orthorhombic Fe1 Mn1 Ni5 Pt1 (Amm2) / DFT-r2SCAN / incompressibility: 202 GPa
monoclinic Cd1 In1 La1 Se2 Te1 (Pm) / PET-OMAD-S (machine-learned potential) / incompressibility: 19 GPa
Zn2Sn2SiO8 (C2/m) / MACE-MPA-0 (machine-learned potential) / incompressibility: 69 GPa
rhombohedral Ca3 O6 V2 (R$\bar{3}$c) / MACE-MPA-0 (machine-learned potential) / incompressibility: 109 GPa
tetragonal Fe1 Pd1 Pt6 (P4/mmm) / EAM (force field) / incompressibility: 280 GPa
Au7Al (Fm-3m) / PBEsol+D3(BJ)-ATM / incompressibility: 186 GPa
orthorhombic Co1 Pd1 Pt1 (Imm2) / EAM (force field) / incompressibility: 253 GPa
monoclinic In1 La1 Sr2 Te4 (P2/m) / DFT-r2SCAN / incompressibility: 35 GPa
monoclinic Ag7 Au3 (C2/m) / DFT-r2SCAN / incompressibility: 117 GPa
tetragonal Cr2 Mn1 V5 (I4/mmm) / DFT-r2SCAN (remark: doubtful: a missing or small moment may come from starting with too little spin, or none) / incompressibility: 229 GPa
SrAgTeBr (P4/nmm), on the lattice of SrAgTeCl / DFT-PBEsol / incompressibility: 50 GPa
rhombohedral Mg1 Mn1 Rh2 (R$\bar{3}$m) / DFT-PBEsol / incompressibility: 166 GPa
TaFe4Au (F-43m) / DFT-HSE06 (remark: doubtful) / incompressibility: 167 GPa
tetragonal Ni2 Ti1 W5 (P$\bar{4}$m2) / PET-OMat-S (machine-learned potential) / incompressibility: 248 GPa
CdSiBr6 (R-3) / PET-MAD-S 1.6 (machine-learned potential) / incompressibility: 28 GPa
InGa2AlP4 (P-42m) / DFT-HSE06 / incompressibility: 83 GPa
rhombohedral Al5 Nb1 (R32) / DFT-HSE06 / incompressibility: 112 GPa
cubic Cd1 S4 Sn3 (Pm$\bar{3}$m), fixed Sn$_{3}$ZnS$_{4}$ cell / DFT-r2SCAN / incompressibility: 75 GPa
tetragonal Cd1 Sn4 Te5 (I4) / PET-OMAD-S (machine-learned potential) / incompressibility: 42 GPa
orthorhombic Ga1 Nb6 Ti1 (Amm2) / MACE-MPA-0 (machine-learned potential) / incompressibility: 159 GPa
monoclinic Au1 Bi1 O2 (P2$_{1}$/m) / MACE-MPA-0+D3(BJ) (machine-learned potential) / incompressibility: 62 GPa
trigonal Mn1 Sb2 Sc1 (P$\bar{3}$m1) / DFT-HSE06 / incompressibility: 62 GPa
Cs2LiInCl6 (Fm-3m) / vdW-DF-cx / incompressibility: 26 GPa
cubic Pb1 W3 (Pm$\bar{3}$n) / DFT-r2SCAN / incompressibility: 246 GPa
monoclinic iron disilicide (C2/m) / DFT-r2SCAN / incompressibility: 183 GPa [observed: FeSi2 (Cmce): bulk modulus = 243.5 GPa]
tetragonal Mg1 Ni1 Pt2 (P4/mmm), FM ordering / DFT-r2SCAN / incompressibility: 182 GPa
orthorhombic nickel(II) niobate (Cmmm) / SevenNet-0 (machine-learned potential) (remark: not the ground state) / incompressibility: 168 GPa
tetragonal Be3 Cd2 O5 (I$\bar{4}$m2) / MACE-MPA-0 (machine-learned potential) / incompressibility: 148 GPa
orthorhombic Mg5 Pt3 (Cmmm) / PET-MAD-S 1.6 (machine-learned potential) / incompressibility: 88 GPa
tetragonal Al2 Co3 Zr1 (P4/mmm) / MACE-MPA-0 (machine-learned potential) / incompressibility: 164 GPa
trigonal gallium(II) bromide (P$\bar{3}$m1) / DFT (LDA) / incompressibility: 28 GPa
NbMn2Ga (Fm-3m), on the lattice of MoMn2Ga / MACE-MPA-0 (machine-learned potential) / incompressibility: 234 GPa